Calculated properties

1. aqueous cleavage of the Si-O bond of Si(OH)2-O in the ring Si(OH)2O(SiH2O)2 (a cluster model of strained SiO2) by HF with H3PO4, associative reaction path, 1 M etchant as a preformed complex, 3 added explicit waters: r2SCAN-D4/SMD//B3LYP-D4 (remark: this method missed its lab check) relative Gibbs energy of the pre-reactive complex (25 °C, separated reactants as zero) 19.8 kJ/mol, Gibbs free energy change at 25 °C from the separated reactants to transition state 1 (Si-F bond-forming step) 45.9 kJ/mol, Gibbs free energy change for forming the intermediate adduct from the separated reactants at 25 °C 24.3 kJ/mol, G_rel of transition state 2 (H transfer and Si–O bond rupture, 25 °C, zero at the isolated reactants) 30.1 kJ/mol, ΔG(separated reactants → product complex) at 25 °C -16.3 kJ/mol
2. HF-mediated Mo–O bond scission in the MoO3 model cluster MoO2(OH)-OMoO2OH in water, with 6 extra explicit water molecules and 1 M etchant, route where the new group first attaches to the metal: LC-ωPBE-D3(BJ)/SMD//B3LYP-D4 (remark: this method missed its lab check; includes the metal's uptake of water; the metal may hold too few waters; forms with a further bridge, which can be much lower, were left out) relative Gibbs energy of the pre-reactive complex (25 °C, separated reactants as zero) 5.4 kJ/mol, free energy of TS1 (Mo–F formation with H transfer) relative to the isolated reactants at 25 °C 13.0 kJ/mol, ΔG of the first intermediate (bond unbroken, new non-aqua ligand on the metal) vs. separated reactants at 25 °C -21.7 kJ/mol, relative free energy of the second transition structure (H transfer) at 25 °C, with the sum of the isolated reactants set to zero 0.7 kJ/mol, second-intermediate free energy referenced to the free reactants (bond not yet broken, entering group other than water bonded to the metal, 25 °C) -1.9 kJ/mol, G(TS3, Mo-O breaking) − ΣG(isolated reactants) at 25 °C 27.2 kJ/mol
3. F⁻/NH4⁺ etching of the Ge-H bond of the GeH2(SiH3)-H cluster (model for SiGe) in water, with 3 extra waters treated explicitly, 1 mol L⁻¹ preassembled etchant, direct pathway involving no adduct: DLPNO-CCSD(T)/CBS//B3LYP-D4 plus ωB97M-V/SMD solvation (remark: this method missed its lab check) relative Gibbs energy of the pre-reactive complex (25 °C, separated reactants as zero) 35.5 kJ/mol, ΔG(separated reactants → TS) at 25 °C for Ge–H rupture accompanied by Ge–F formation and H transfer 156.8 kJ/mol, ΔG(separated reactants → product complex) at 25 °C 57.8 kJ/mol
4. the aqueous cleavage of the Si-O bond of Si(OH)3-OSi(CH3)3 (a cluster model of a silylated oxide or low-k film) by HF with H3O⁺, 3 further explicit waters, etchant at 1 mol/L, its parts already together, associative path: ωB97M-V/SMD//B3LYP-D4 (remark: this method missed its lab check) relative Gibbs energy of the pre-reactive complex (25 °C, separated reactants as zero) 19.4 kJ/mol, first transition-state Gibbs energy referenced to infinitely separated reactants (silicon–fluorine bond formation and 3 hydrogen transfers, 25 °C) 65.0 kJ/mol, Gibbs free energy of the first intermediate (adduct) relative to the separated reactants at 25 °C 24.0 kJ/mol, relative free energy of the second transition structure (H transfer) at 25 °C, with the sum of the isolated reactants set to zero 40.0 kJ/mol, G(INT2, adduct) − G(separated reactants) at 25 °C 30.1 kJ/mol, Gibbs free energy change at 25 °C from the isolated reactants to the third transition state (transfer of hydrogen) 34.1 kJ/mol
5. Si–O bond cleavage in Si(OSiH3)(OH)2-OH (a cluster model of SiO2) by aqueous F⁻ in the presence of NH4⁺, associative reaction path, 1 M etchant as a preformed complex, 3 added explicit waters: ωB97M-V/C-PCM//B3LYP-D4 (remark: this method missed its lab check) relative Gibbs energy of the pre-reactive complex (25 °C, separated reactants as zero) 8.5 kJ/mol, Gibbs free energy change at 25 °C from the separated reactants to transition state 1 (Si-F bond-forming step) 39.8 kJ/mol, Gibbs free energy of the first intermediate (adduct) relative to the separated reactants at 25 °C 16.5 kJ/mol, free energy of the second transition state (2 hydrogen transfers) with respect to the isolated reactants at 25 °C 48.7 kJ/mol, G(INT2, adduct) − G(separated reactants) at 25 °C 44.5 kJ/mol, G_rel of the 3rd TS (Si–O bond scission with H transfer, T = 25 °C, zero at isolated reactants) 47.1 kJ/mol
6. aqueous oxidation of the Si-Ge bond of Si(OH)2-Ge on an edge of a ten-atom cage cut from silicon and capped with H, as on a (100) face, with Si elsewhere (a cluster model of SiGe) by H2O2, 3 more waters included explicitly, 1 mol dm⁻³ etchant, oxidation proceeds stepwise: r2SCAN-D4/SMD//B3LYP-D4 (remark: this method missed its lab check) relative Gibbs energy of the pre-reactive complex (25 °C, separated reactants as zero) 8.5 kJ/mol, Gibbs free energy of the first intermediate (adduct) relative to the separated reactants at 25 °C 42.8 kJ/mol, free energy of the second transition state (2 hydrogen transfers) with respect to the isolated reactants at 25 °C 51.5 kJ/mol, G(INT2, adduct) − G(separated reactants) at 25 °C 43.4 kJ/mol, Gibbs energy of the third transition state relative to the separated reactants (Ge-O forms, Si-Ge breaks, O-O breaks and 3 H transfers, 25 °C) 35.8 kJ/mol, ΔG(separated reactants → product complex) at 25 °C -431.8 kJ/mol
7. the aqueous cleavage of the Mo-O bond of MoO2(OH)-OMoO2OH (a cluster model of MoO3) by acetic acid, 3 further explicit waters, etchant at 1 mol/L, a path on which the metal first binds the new group: PBE0-D3(BJ)/SMD//B3LYP-D4 (remark: this method missed its lab check; includes the metal's uptake of water; the metal may hold too few waters; forms with a further bridge, which can be much lower, were left out) relative Gibbs energy of the pre-reactive complex (25 °C, separated reactants as zero) 0.2 kJ/mol, free energy of the second transition state (formation of the Mo–O bond) relative to the isolated reactants at 25 °C 31.8 kJ/mol, second-intermediate free energy referenced to the free reactants (bond not yet broken, entering group other than water bonded to the metal, 25 °C) 12.6 kJ/mol
8. HF-mediated Si–O bond scission in the SiO2 model cluster Si(OH)3-OSi(OH)3 in water, microsolvated by 2 extra waters, 1 mol/L etchant, associative route: ωB97M-V/SMD//B3LYP-D4 (remark: this method missed its lab check) relative Gibbs energy of the pre-reactive complex (25 °C, separated reactants as zero) 13.1 kJ/mol, free energy of TS1 (Si–F formation with H transfer) relative to the isolated reactants at 25 °C 57.1 kJ/mol, Gibbs free energy of the first intermediate (adduct) relative to the separated reactants at 25 °C 42.3 kJ/mol, G(INT2, adduct) − G(separated reactants) at 25 °C 34.8 kJ/mol, G(TS3, Si-O breaking) − ΣG(isolated reactants) at 25 °C 36.4 kJ/mol, ΔG(separated reactants → product complex) at 25 °C 9.3 kJ/mol
9. aqueous cleavage of the Si-N bond of Si(OSi(OH)3)(OH)2-NHSiH3 (a cluster model of nitride with silica on it) by water (helped by NH3), microsolvated by 3 extra waters, 1 mol/L etchant, associative route: ωB97M-V/SMD//B3LYP-D4 (remark: this method missed its lab check) relative Gibbs energy of the pre-reactive complex (25 °C, separated reactants as zero) 12.4 kJ/mol, free energy of TS1 (Si–O formation with H transfer) relative to the isolated reactants at 25 °C 51.8 kJ/mol, Gibbs free energy of the first intermediate (adduct) relative to the separated reactants at 25 °C 33.5 kJ/mol, relative free energy of the second transition structure (H transfer) at 25 °C, with the sum of the isolated reactants set to zero 59.2 kJ/mol, G(INT2, adduct) − G(separated reactants) at 25 °C 20.4 kJ/mol, ΔG(separated reactants → product complex) at 25 °C -15.5 kJ/mol
10. aqueous-phase scission of the Si-N linkage of the cluster Si(NH2)(OH)2-N(SiH3)2 (model for Si3N4) by HO2⁻, keeping the anion's O-O bond unbroken, microsolvated by 3 extra waters, 1 mol/L etchant, associative route: PBE0-D3(BJ)/SMD//B3LYP-D4 (remark: this method missed its lab check) relative Gibbs energy of the pre-reactive complex (25 °C, separated reactants as zero) -17.2 kJ/mol, Gibbs free energy change at 25 °C from the separated reactants to transition state 1 (Si-O bond-forming step) 41.8 kJ/mol, Gibbs free energy of the first intermediate (adduct) relative to the separated reactants at 25 °C 21.4 kJ/mol, relative free energy of the second transition structure (H transfer) at 25 °C, with the sum of the isolated reactants set to zero 28.8 kJ/mol, G(INT2, adduct) − G(separated reactants) at 25 °C 12.9 kJ/mol, Gibbs energy of the third activated complex (Si-O bond forming) minus the summed Gibbs energies of the individual reactants at 25 °C 44.9 kJ/mol
11. HBr-mediated Zn–Se bond scission in the ZnSe model cluster Zn(OH)(H2O)2-SeH in water, extra explicit H2O: 3, etchant: 1 mol/L, preassociated, pathway: metal binds incoming ligand first: PBE0-D3(BJ)/SMD//B3LYP-D4 (remark: this method missed its lab check; includes the metal's uptake of water; the metal may hold too few waters) relative Gibbs energy of the pre-reactive complex (25 °C, separated reactants as zero) -59.8 kJ/mol, Gibbs free energy change at 25 °C from the separated reactants to transition state 1 (Zn-Br bond-forming step) -44.5 kJ/mol, relative Gibbs energy ΔG of the intermediate (bond uncleaved, incoming non-water group bound to the metal, 25 °C, separated reactants as zero) -79.5 kJ/mol, G(TS2) − G(separated reactants) for the Zn–Se bond-breaking step at 25 °C -18.9 kJ/mol, ΔG(separated reactants → product complex) at 25 °C -26.0 kJ/mol
12. the aqueous cleavage of the In-O bond of In(OH)2(H2O)-OIn(OH)2(H2O) (a cluster model of In2O3) by HCl, 3 further explicit waters, etchant at 1 mol/L, its parts already together, a path on which the metal first binds the new group: r2SCAN-D4/SMD//B3LYP-D4 (remark: this method missed its lab check; includes the metal's uptake of water; the metal may hold too few waters; forms with a further bridge, which can be much lower, were left out) relative Gibbs energy of the pre-reactive complex (25 °C, separated reactants as zero) -109.3 kJ/mol, Gibbs free energy change at 25 °C from the separated reactants to transition state 1 (In-Cl bond-forming step) -89.3 kJ/mol, relative Gibbs energy ΔG of the intermediate (bond uncleaved, incoming non-water group bound to the metal, 25 °C, separated reactants as zero) -125.0 kJ/mol, G(TS2) − G(separated reactants) for the In–O bond-breaking step at 25 °C -95.6 kJ/mol, ΔG(separated reactants → product complex) at 25 °C -98.5 kJ/mol
13. the aqueous cleavage of the V-O bond of VO(OH)2-OVO(OH)2 (a cluster model of V2O5) by water, 3 further explicit waters, in pure water, hydrolysis: r2SCAN-D4/SMD//B3LYP-D4 (remark: this method missed its lab check; includes the metal's uptake of water; the metal may hold too few waters; forms with a further bridge, which can be much lower, were left out) relative Gibbs energy of the pre-reactive complex (25 °C, separated reactants as zero) 16.5 kJ/mol, free energy barrier to V–O bond breaking measured from the isolated reactants at 25 °C 48.3 kJ/mol
14. the aqueous cleavage of the Hf-O bond of Hf(OH)3-OHf(OH)3 (a cluster model of HfO2) by water, 2 further explicit waters, in pure water, hydrolysis: ωB97M-V/C-PCM//B3LYP-D4 (remark: this method missed its lab check; includes the metal's uptake of water; the metal may hold too few waters; forms with a further bridge, which can be much lower, were left out) relative Gibbs energy of the pre-reactive complex (25 °C, separated reactants as zero) -123.6 kJ/mol, free energy barrier to Hf–O bond breaking measured from the isolated reactants at 25 °C -50.4 kJ/mol, ΔG(separated reactants → product complex) at 25 °C -54.2 kJ/mol
15. reaction of aqueous OH⁻ and N(CH3)4⁺ with Si(SiH3)2(OH)-H that breaks its Si-H bond (a cluster representing silicon), associative reaction path, 1 M etchant as a preformed complex, 3 added explicit waters: ωB97M-V/C-PCM//B3LYP-D4 (remark: this method missed its lab check) relative Gibbs energy of the pre-reactive complex (25 °C, separated reactants as zero) -24.6 kJ/mol, free energy of TS1 (Si–O formation with H transfer) relative to the isolated reactants at 25 °C 25.8 kJ/mol, Gibbs free energy of the first intermediate (adduct) relative to the separated reactants at 25 °C -9.0 kJ/mol, ΔG(separated reactants → Int2) at 25 °C, with the bond cleaved and a new substituent on the central atom 3.6 kJ/mol, ΔG(separated reactants → product complex) at 25 °C -104.9 kJ/mol
16. Ti silicate Ti-O scission by HF with H3O⁺ (aqueous, cluster model Ti(OSiH3)2(OH)-OSiH3), extra explicit H2O: 3, etchant: 1 mol/L, preassociated, pathway: metal binds incoming ligand first: LC-ωPBE-D3(BJ)/SMD//B3LYP-D4 (remark: this method missed its lab check; includes the metal's uptake of water; the metal may hold too few waters; forms with a further bridge, which can be much lower, were left out) relative Gibbs energy of the pre-reactive complex (25 °C, separated reactants as zero) -4.7 kJ/mol, free energy of TS1 (Ti–F formation with H transfer) relative to the isolated reactants at 25 °C 16.7 kJ/mol, ΔG of the first intermediate (bond unbroken, new non-aqua ligand on the metal) vs. separated reactants at 25 °C -17.9 kJ/mol, second-intermediate free energy referenced to the free reactants (bond not yet broken, entering group other than water bonded to the metal, 25 °C) -29.1 kJ/mol, G(TS3, Ti-O breaking) − ΣG(isolated reactants) at 25 °C 7.1 kJ/mol, ΔG(separated reactants → product complex) at 25 °C -28.6 kJ/mol
17. HF attack on Si(OH)3-CH2SiH3 (a cluster representing SiC or SiCO) in water leading to Si–C cleavage, 6 additional explicit water molecules, 1 M etchant, dissociative pathway: r2SCAN-D4/SMD//B3LYP-D4 (remark: this method missed its lab check) relative Gibbs energy of the pre-reactive complex (25 °C, separated reactants as zero) 6.8 kJ/mol, ΔG‡ of the first step (H transfer) measured from the separated reactants at 25 °C 134.6 kJ/mol, ΔG for forming the first intermediate from the separated reactants at 25 °C, prior to bond cleavage 126.8 kJ/mol, TS2 free energy relative to the reactants at infinite separation (Si-C breaking, transfer of 2 H, T = 25 °C) 137.6 kJ/mol, Gibbs free energy of the second intermediate (bond cleaved, nothing in its place) relative to the separated reactants at 25 °C 111.7 kJ/mol, ΔG(separated reactants → product complex) at 25 °C -86.9 kJ/mol
18. aqueous cleavage of the Si-C bond of Si(OH)2-CH2 in the ring Si(OH)2CH2(SiH2CH2) (a cluster model of SiC or SiCO) by acid hydrolysis with H3O⁺, direct reaction in 1 M etchant without forming an adduct, 3 extra explicit solvent waters: ωB97M-V/C-PCM//B3LYP-D4 (remark: this method missed its lab check; probably too high, as the hydronium must stay beside the bond) relative Gibbs energy of the pre-reactive complex (25 °C, separated reactants as zero) 32.2 kJ/mol, ΔG_TS (relative to separated reactants, Si-O formation, Si-C cleavage, H transfer, T = 25 °C) 111.8 kJ/mol, ΔG(separated reactants → product complex) at 25 °C -127.8 kJ/mol
19. aqueous cleavage of the B-O bond of B(OH)F-OSi(OH)3 (a cluster model of borosilicate glass) by HO2⁻ (keeping its O-O bond), microsolvated by 3 extra waters, 1 mol/L etchant, associative route: r2SCAN-D4/SMD//B3LYP-D4 (remark: this method missed its lab check) relative Gibbs energy of the pre-reactive complex (25 °C, separated reactants as zero) -29.7 kJ/mol, free energy of TS1 (B–O formation with H transfer) relative to the isolated reactants at 25 °C -17.7 kJ/mol, Gibbs free energy change for forming the intermediate adduct from the separated reactants at 25 °C -75.5 kJ/mol, G(TS2) − G(separated reactants) for the B–O bond-breaking step at 25 °C 2.3 kJ/mol, ΔG(separated reactants → product complex) at 25 °C -59.7 kJ/mol
20. OH⁻-induced splitting of Si(SiH3)2(OH)-GeH3 (SiGe model cluster) at its Si–Ge bond under aqueous conditions, microsolvated by 3 extra waters, 1 mol/L etchant, associative route: LC-ωPBE-D3(BJ)/SMD//B3LYP-D4 (remark: this method missed its lab check) relative Gibbs energy of the pre-reactive complex (25 °C, separated reactants as zero) -12.9 kJ/mol, free energy of TS1 (Si–O formation with H transfer) relative to the isolated reactants at 25 °C 36.6 kJ/mol, Gibbs free energy of the first intermediate (adduct) relative to the separated reactants at 25 °C 20.1 kJ/mol, ΔG(separated reactants → Int2) at 25 °C, with the bond cleaved and a new substituent on the central atom 3.1 kJ/mol, Gibbs free energy change at 25 °C from the isolated reactants to the third transition state (transfer of hydrogen) 14.4 kJ/mol, ΔG(separated reactants → product complex) at 25 °C -70.3 kJ/mol
21. the aqueous cleavage of the Zr-N bond of ZrF3-NH2 (a cluster model of the oxidised surface of a nitride of Zr) by F⁻, 3 further explicit waters, etchant at 1 mol/L, a path on which the metal first binds the new group: DLPNO-CCSD(T)/CBS//B3LYP-D4 plus ωB97M-V/SMD solvation (remark: this method missed its lab check; includes the metal's uptake of water; the metal may hold too few waters) relative Gibbs energy of the pre-reactive complex (25 °C, separated reactants as zero) -130.5 kJ/mol, Gibbs free energy change at 25 °C from the separated reactants to transition state 1 (Zr-F bond-forming step) -103.7 kJ/mol, relative Gibbs energy ΔG of the intermediate (bond uncleaved, incoming non-water group bound to the metal, 25 °C, separated reactants as zero) -177.4 kJ/mol, G(TS2) − G(separated reactants) for the Zr–N bond-breaking step at 25 °C -126.2 kJ/mol, ΔG(separated reactants → product complex) at 25 °C -163.3 kJ/mol
22. aqueous cleavage of the Si-N bond of the silicon oxynitride cluster model Si(OSiH3)2(NH2)-NHSiH3 by F⁻ with NH4⁺, associative reaction path, 1 M etchant as a preformed complex, 3 added explicit waters: PBE0-D3(BJ)/SMD//B3LYP-D4 (remark: this method missed its lab check) relative Gibbs energy of the pre-reactive complex (25 °C, separated reactants as zero) 23.7 kJ/mol, Gibbs free energy change at 25 °C from the separated reactants to transition state 1 (Si-F bond-forming step) 42.0 kJ/mol, Gibbs free energy of the first intermediate (adduct) relative to the separated reactants at 25 °C 24.2 kJ/mol, relative free energy of the second transition structure (H transfer) at 25 °C, with the sum of the isolated reactants set to zero 23.1 kJ/mol, G(INT2, adduct) − G(separated reactants) at 25 °C 8.9 kJ/mol, Gibbs energy of the third activated complex (Si-O bond forming) minus the summed Gibbs energies of the individual reactants at 25 °C 47.7 kJ/mol
23. the aqueous cleavage of the Si-N bond of Si(SiH3)2(NH2)-NHSiH3 (a cluster model of silicon-rich nitride) by F⁻, 3 further explicit waters, etchant at 1 mol/L, associative path: PBE0-D3(BJ)/SMD//B3LYP-D4 (remark: this method missed its lab check) relative Gibbs energy of the pre-reactive complex (25 °C, separated reactants as zero) 24.0 kJ/mol, Gibbs free energy change at 25 °C from the separated reactants to transition state 1 (Si-F bond-forming step) 42.4 kJ/mol, Gibbs free energy of the first intermediate (adduct) relative to the separated reactants at 25 °C 37.2 kJ/mol, relative free energy of the second transition structure (H transfer) at 25 °C, with the sum of the isolated reactants set to zero 68.1 kJ/mol, G(INT2, adduct) − G(separated reactants) at 25 °C 72.8 kJ/mol, ΔG(separated reactants → product complex) at 25 °C 22.1 kJ/mol
24. Si-N bond breaking by H2O in the water-solvated SiF3-NHSi(CH3)3 cluster model of SiCN, microsolvated by 3 additional waters, in pure water, associative channel: ωB97M-V/C-PCM//B3LYP-D4 (remark: this method missed its lab check) relative Gibbs energy of the pre-reactive complex (25 °C, separated reactants as zero) 28.8 kJ/mol, Gibbs free energy change at 25 °C from the separated reactants to transition state 1 (Si-O bond-forming step) 35.1 kJ/mol, Gibbs free energy of the first intermediate (adduct) relative to the separated reactants at 25 °C 21.1 kJ/mol, G(INT2, adduct) − G(separated reactants) at 25 °C 37.2 kJ/mol, free energy of adduct intermediate IM3 with respect to the isolated reactants at 25 °C -15.4 kJ/mol, ΔG(separated reactants → product complex) at 25 °C -56.5 kJ/mol